r²SCAN predicts that the (010) surface of Ni<sub>5</sub>Cu<sub>7</sub> in Cmmm has a surface energy σ of 2.02 J m-2.

r²SCAN predicts that the (11-1) surface of MgNiSi<sub>2</sub> in P2<sub>1</sub>/m (spin-paired calculation) has a surface energy σ of 1.21 J m-2.

r2SCAN+rVV10 predicts that the (10-17) surface of LN-type ZnSnO<sub>3</sub> has a surface energy σ of 1.87 J m-2.

r²SCAN predicts that the (211) surface of A15 Mo<sub>3</sub>Pt has a surface energy σ of 2.82 J m-2.

r²SCAN predicts that the (10-11) surface of WIrB4 in P-6m2 has a surface energy σ of 2.47 J m-2.

r²SCAN gives the (101) surface of Pr<sub>2</sub>AuP<sub>3</sub> in Pnma (remark: perhaps lowered by a distortion) a surface energy σ of 0.91 J m-2.

RPBE predicts that the (20-21) surface of δ-AuSn in P63/mmc has a surface energy σ of 0.43 J m-2.

r2SCAN+rVV10 gives the (110) surface of Ag<sub>2</sub>SiSeS<sub>2</sub> in Imm2 a surface energy σ of 0.45 J m-2.

r2SCAN+rVV10 gives the (01-15) surface of Sc4S in R-3m a surface energy σ of 1.10 J m-2.

r²SCAN gives the (401) surface of Bi2GeO5 in Cmc21 (remark: may be polar) a surface energy σ of 0.89 J m-2.

r²SCAN predicts that the (10-10) surface of CaCu5 in P6/mmm has a surface energy σ of 1.27 J m-2.

r²SCAN gives the (111) surface of KMg<sub>2</sub>Au<sub>3</sub> in Cmcm a surface energy σ of 0.59 J m-2.

r²SCAN gives the (111) surface of CaPt in Cmcm a surface energy σ of 0.84 J m-2.

r²SCAN gives the (110) surface of La<sub>8</sub>GaAl<sub>7</sub>O<sub>24</sub> in Pm-3m a surface energy σ of 1.96 J m-2.

r2SCAN+rVV10 predicts that the (1 0 0) face of SnHgLi2Te4 in I-42m, No. 121 (remark: perhaps lowered by a distortion) has a surface energy σ of 0.40 J m-2.

r²SCAN predicts that the (100) surface of Nb<sub>48</sub>InSi<sub>15</sub> in P1 has a surface energy σ of 2.39 J m-2.